α-alumina, Mg substitutional on Al neighboring an O monovacancy, charge +1, atom: Mg with 5 O at 1.91 to 2.06 Å, part of the defect
functional: HSE06 ΔSCF on r²SCAN geometries
remark: such values missed their lab check, which had only other elements; the frozen core may make Mg's shifts 10 to 20% too large
core-level Mg 2p binding-energy shift (relative to Mg on Al's site at charge -1): 1.44 eV

pristine C54-TiSi₂(001), reaction C3H9Si* + H2O → C3H10OSi + H* at a full inhibitor layer of (dimethylamino)trimethylsilane (bound by SiMe3(NMe2) → SiC3H9* + C2H6N*; 1.3 per nm²), 1.57 nm² surface unit cell
functional: RPBE//r²SCAN+rVV10
remark: r2SCAN+rVV10 missed its lab check on layers' densities and losses; a higher saddle may lie on the way; the slab has a lower form
activation barrier (from the adsorbed state): 0.60 eV
transition-state energy (relative to the separated reactants): 0.52 eV

ZrNbP [Pnma], r2SCAN structure, axes b < a < c
functional: r²SCAN + SOC
mean Fermi velocity: 4.12 ×10⁵ m/s

wurtzite ZnO [P63mc], F on O's site next to a vacancy of Zn, in its lowest form at each charge
functional: HSEsol
remark: not checked against measurements
transition level above valence band (0/-1): 0.68 eV
pressure coefficient of the transition level's height above the valence band (0/-1): -9 meV/GPa
pressure coefficient of the transition level's depth below the conduction band (0/-1): 23 meV/GPa

reaction CCCCC* → CCC* + C2* on Si-terminated IrSi(011) (axes b < a < c)
functional: harmonic transition-state theory on RPBE//rev-vdW-DF2
log10 of the forward rate constant in s⁻¹ (200 °C): -2.7
log10 of the forward rate constant in s⁻¹ (300 °C): -0.1
log10 of the forward rate constant in s⁻¹ (400 °C): 1.8
log10 of the backward rate constant in s⁻¹ (300 °C, per site at unit coverages): 4.3

peroxide defect formed by hole self-trapping (charge state +2) in amorphous In-Ga-Zn-O (In:Ga:Zn = 10:1:1), on atoms within a few Å of an O site at the VBM, initially bonded to Zn (1.91 Å), In (2.09 Å) and In (2.11 Å), E_F at the CBM, relative to the pristine film
functional: HSE
remark: a learned potential made the glass; not checked against measurements, and a related check on crystals missed; one site in one model
formation energy (charge +2): 2.24 eV

monoclinic hafnium oxide, Mo substitutional on Hf, total magnetic moment 1 μB for q = +1 and 2 μB for q = 0
functional: HSE
remark: the host also self-traps holes; such barriers missed their lab check, and real ones can be far lower
Marcus capture barrier (hole capture at charge 0): 0.63 eV

O vacancy with 2 added H atoms near the amorphous HfO₂/amorphous InGaZn₄O₇ interface, 1.8 Å from interface 1 on the amorphous InGaZn₄O₇ side
functional: HSE
remark: one site in one model
net spin moment (charge state +1): 1 μB
largest Hirshfeld spin of one atom, on In (charge state +1): 0.35 μB